First-principles data

Crystal	Space group	Case	Theory	Remark	Isotropic ¹⁷O hyperfine constant A_iso [MHz]	Anisotropic ¹⁷O hyperfine coupling constant b (A∥ = a + 2b) [MHz]	e²qQ/h for ¹⁷O [MHz]	η_Q	Voronoi spin population of the atom [electrons]	Local s-channel spin population (PAW-sphere projection) [electrons]
monoclinic hafnium oxide	P2₁/c	Sc on the Hf site (Sc_{Hf}), charge +1, spin 1, about C1 symmetry, nucleus: O with 3 Hf at 2.04 to 2.21 Å, 2.64 Å from the atom with the most spin	HSE	a lower, rearranged state exists	-7.59	-6.50	-1.66	0.78	0.077	0.002